Computed values

[rev-vdW-DF2] H₂O* → OH* + H* on Mo(321) precovered with 7.2 Cl/nm², supercell area of 1.11 nm² (remark: this method missed its lab check on clean surfaces' barriers; any barrier to entering the layer is left out): transition-state energy referenced to the vapor-phase reactant = -0.40 eV
[optB88-vdW//rev-vdW-DF2] dissociation of adsorbed HI into adsorbed H and I on Ir(111) with 7.8 preadsorbed Cl atoms per nm², supercell area of 1.03 nm² (remark: the same calculation in rev-vdW-DF2 missed its lab check on clean surfaces' barriers; the search may have missed a lower arrangement of the layer; any barrier to entering the layer is left out): transition-state energy referenced to the vapor-phase reactant = -0.19 eV
[RPBE//rev-vdW-DF2] the reaction Rh(cod)(Cp)* → Rh(cyclo[CH2CH2CHCHCH2CHCHCH])(Cp)* + H* on Rh(211) precovered with 7.9 NH per nm², 1.78 nm² cell, cod: 1,5-cyclooctadiene (remark: any barrier to entering the layer is left out): transition-state energy referenced to the vapor-phase reactant = 2.08 eV
[RPBE//rev-vdW-DF2] HCOOH(ads) → COOH(ads) + H(ads) on Ru(101̄5) with 1.2 nm⁻² of preadsorbed 2,4-dimethylpentadienyl, 1.69 nm² cell, dmpd: 2,4-dimethylpentadienyl (remark: any barrier to entering the layer is left out): transition-state energy referenced to the vapor-phase reactant = -0.19 eV